DFT results

| Formula | Symmetry | Case | Functional | Remark | Result |
|---|---|---|---|---|---|
| Nb4TiCN4 | R3m | at the lattice parameters of Nb4CrCN4 | PBE | - | average nearest-neighbor distance ⟨d_NN⟩ 2.173 Å; average distance from the Ti site to its 6 nearest neighbors 2.142 Å |
| ordered MoS0.5Se1.5 | P-3m1 | +1.6% biaxial strain parallel to (0001), zero out-of-plane strain | PBE+D3(BJ) | - | average nearest-neighbor distance ⟨d_NN⟩ 2.498 Å; shortest Mo–neighbor distance in the first coordination shell 2.426 Å; maximum first-shell Mo–neighbour separation r_max 2.540 Å |
| ordered MoS1.25Se0.75 | Pm | +1.6% biaxial strain parallel to (001), zero out-of-plane strain | PBE+D3(BJ) | - | average nearest-neighbor distance ⟨d_NN⟩ 2.439 Å; shortest Se–neighbor distance in the first coordination shell 2.529 Å; maximum first-shell Se–neighbour separation r_max 2.543 Å |
| SnSi2CGe2 | Cm | +2.25% shear strain between [001] and [010] | PBE | - | average nearest-neighbor distance ⟨d_NN⟩ 2.147 Å; shortest Sn–neighbor distance in the first coordination shell 2.259 Å; maximum first-shell Sn–neighbour separation r_max 2.259 Å |
| ordered Hf0.5Ti0.5O2 | Pmmm | [001]–[100] shear strain: +2.25% | r2SCAN | - | average nearest-neighbor distance ⟨d_NN⟩ 1.996 Å; shortest Hf–neighbor distance in the first coordination shell 2.025 Å; maximum first-shell Hf–neighbour separation r_max 2.084 Å |
| Ga-Al compound GaAl11 | Amm2 | [010]–[001] shear strain: +2.25% | PBEsol | - | average nearest-neighbor distance ⟨d_NN⟩ 2.797 Å; shortest Al–neighbor distance in the first coordination shell 2.793 Å; maximum first-shell Al–neighbour separation r_max 2.882 Å |
| molybdenum sulfide (MoS2) | - | sheet, uniaxial ε = +1.5% along the shortest lattice translation | PBE | - | average nearest-neighbor distance ⟨d_NN⟩ 2.408 Å; thickness d from the bottommost to the topmost atom 3.115 Å; shortest Mo–neighbor distance in the first coordination shell 2.408 Å; maximum first-shell Mo–neighbour separation r_max 2.421 Å; lateral strain ε_lat (in-plane) -0.376 % |
| ordered Sc0.75Al0.25N | R-3m | uniaxial [11-20] strain of -1.5%, laterally clamped | PBE | - | average nearest-neighbor distance ⟨d_NN⟩ 2.178 Å; shortest Al–neighbor distance in the first coordination shell 2.107 Å; maximum first-shell Al–neighbour separation r_max 2.142 Å |
| HfZrTa2O8 | Pm | -4.5% uniaxial strain along [100], other dimensions held | r2SCAN | - | average nearest-neighbor distance ⟨d_NN⟩ 2.046 Å; shortest Hf–neighbor distance in the first coordination shell 2.044 Å; maximum first-shell Hf–neighbour separation r_max 2.179 Å |
| KBe2BO3H2 | R32 | at the lattice parameters of KBe2BO3F2 | PBE | - | average nearest-neighbor distance ⟨d_NN⟩ 1.583 Å; average H-site bond length (first coordination sphere) 1.472 Å |
| hafnium cobalt nickel silicide (HfCoNiSi2) | I-4m2 | [100]–[001] shear strain: +0.75% | PBEsol | - | average nearest-neighbor distance ⟨d_NN⟩ 2.352 Å; shortest Hf–neighbor distance in the first coordination shell 2.842 Å; maximum first-shell Hf–neighbour separation r_max 3.046 Å |
| ordered PtGe0.5Si0.5 | Pmn2_1 | [001]–[100] shear strain: +3.6% | PBEsol | - | average nearest-neighbor distance ⟨d_NN⟩ 2.461 Å; shortest Pt–neighbor distance in the first coordination shell 2.424 Å; maximum first-shell Pt–neighbour separation r_max 3.054 Å |
| GaSbSeTe2 | - | sheet | PBE | - | average nearest-neighbor distance ⟨d_NN⟩ 2.835 Å; thickness d from the bottommost to the topmost atom 6.834 Å; lattice parameter along the a axis 4.123 Å; average distance from the Ga site to its 6 nearest neighbors 2.894 Å |
| Cd3Mg3S5Te | P3m1 | +6.75% shear strain between [0001] and [1-100] | PBEsol | - | average nearest-neighbor distance ⟨d_NN⟩ 2.498 Å; shortest Cd–neighbor distance in the first coordination shell 2.511 Å; maximum first-shell Cd–neighbour separation r_max 2.815 Å |
| wurtzite MgO | P63mc | +1.6% uniaxial strain along [11-20], other dimensions held | PBEsol | - | average nearest-neighbor distance ⟨d_NN⟩ 1.985 Å; shortest O–neighbor distance in the first coordination shell 1.985 Å; maximum first-shell O–neighbour separation r_max 2.002 Å |
| tungsten iron cobalt phosphide (WFeCo2P2) | Pmc2_1 | -4.5% biaxial strain parallel to (001), zero out-of-plane strain | PBE | - | average nearest-neighbor distance ⟨d_NN⟩ 2.171 Å; shortest Co–neighbor distance in the first coordination shell 2.062 Å; maximum first-shell Co–neighbour separation r_max 2.217 Å |
| HfSnSSe3 | - | sheet, +1.5% in-plane biaxial strain | PBEsol | - | average nearest-neighbor distance ⟨d_NN⟩ 2.615 Å; thickness d from the bottommost to the topmost atom 3.119 Å; shortest Sn–neighbor distance in the first coordination shell 2.677 Å; maximum first-shell Sn–neighbour separation r_max 2.836 Å |
| TiSTe | - | sheet, -1% in-plane biaxial strain | PBE | - | average nearest-neighbor distance ⟨d_NN⟩ 2.534 Å; thickness d from the bottommost to the topmost atom 3.149 Å; shortest Ti–neighbor distance in the first coordination shell 2.398 Å; maximum first-shell Ti–neighbour separation r_max 2.398 Å |
| yttrium lead carbide (Y3PbC) | Pm-3m | at the lattice parameters of La3PbC | PBE | - | average nearest-neighbor distance ⟨d_NN⟩ 2.838 Å; average distance from the Y site to its 2 nearest neighbors 2.621 Å |
| chromium molybdenum nitride (Cr7MoN8) | Cm | -0.75% isotropic strain within the (001) plane | PBE | doubtful: the cells may differ in a second way, such as a distortion that only some of them made, so their differences needn't come from the stated change | average nearest-neighbor distance ⟨d_NN⟩ 1.981 Å; shortest Mo–neighbor distance in the first coordination shell 2.068 Å; maximum first-shell Mo–neighbour separation r_max 2.106 Å |
| barium lead zirconium oxide (BaPbZr2O6) | Pmm2 | -3% biaxial strain parallel to (001), zero out-of-plane strain | PBEsol | - | average nearest-neighbor distance ⟨d_NN⟩ 2.138 Å; shortest Ba–neighbor distance in the first coordination shell 2.773 Å; maximum first-shell Ba–neighbour separation r_max 3.135 Å |
| GaAlO3 | R32 | +2% biaxial strain in the (0001) plane, other dimensions held | PBEsol | - | average nearest-neighbor distance ⟨d_NN⟩ 1.927 Å; shortest Al–neighbor distance in the first coordination shell 1.903 Å; maximum first-shell Al–neighbour separation r_max 2.007 Å |
| KTiOTe | Pmm2 | at the lattice parameters of KTiOSe | PBE | - | average nearest-neighbor distance ⟨d_NN⟩ 2.262 Å; average distance from the Te site to its 2 nearest neighbors 2.640 Å |
| Ru-Co-Ni compound RuCoNi | P2_1/m | +1.5% biaxial strain parallel to (100), zero out-of-plane strain | PBEsol | - | average nearest-neighbor distance ⟨d_NN⟩ 2.503 Å; shortest Co–neighbor distance in the first coordination shell 2.502 Å; maximum first-shell Co–neighbour separation r_max 2.594 Å |
| Tm-Cd compound TmCd | Pm-3m | at the lattice parameters of TmZn | LDA | - | average nearest-neighbor distance ⟨d_NN⟩ 2.982 Å; average distance from the Cd site to its 8 nearest neighbors 2.982 Å |
| MgZn2-type ThMn2 | - | [0001]–[1-100] shear strain: +3% | r2SCAN | - | average nearest-neighbor distance ⟨d_NN⟩ 2.875 Å; shortest Mn–neighbor distance in the first coordination shell 2.685 Å; maximum first-shell Mn–neighbour separation r_max 3.344 Å |
| Ge9Sn2Si | Cm | uniaxial [001] strain of +1.5%, laterally clamped | LDA | - | average nearest-neighbor distance ⟨d_NN⟩ 2.452 Å; shortest Sn–neighbor distance in the first coordination shell 2.584 Å; maximum first-shell Sn–neighbour separation r_max 2.616 Å |
| LaCrTeO6 | P-31c | uniaxial [11-20] strain of +2.25%, laterally clamped | r2SCAN | - | average nearest-neighbor distance ⟨d_NN⟩ 2.002 Å; shortest La–neighbor distance in the first coordination shell 2.459 Å; maximum first-shell La–neighbour separation r_max 2.484 Å |
| AuBi4 | P4/nbm | on the lattice of PtBi4 | PBE | - | average nearest-neighbor distance ⟨d_NN⟩ 3.003 Å; average distance from the Au site to its 8 nearest neighbors 3.003 Å |
| hafnium telluride (HfTe2) | - | sheet | PBE | - | average nearest-neighbor distance ⟨d_NN⟩ 2.897 Å; thickness d from the bottommost to the topmost atom 3.542 Å; lattice parameter along the a axis 3.972 Å; average distance from the Te site to its 3 nearest neighbors 2.897 Å |
| marcasite-type OsSb2 | - | uniaxial [100] strain of +2%, laterally clamped | r2SCAN | - | average nearest-neighbor distance ⟨d_NN⟩ 2.660 Å; shortest Sb–neighbor distance in the first coordination shell 2.660 Å; maximum first-shell Sb–neighbour separation r_max 3.242 Å |
| manganese nickel carbide (Mn3NiC) | P4/mmm | at the lattice parameters of Mn3NiN | PBEsol | doubtful | average nearest-neighbor distance ⟨d_NN⟩ 2.004 Å; average distance from the C site to its 6 nearest neighbors 1.853 Å |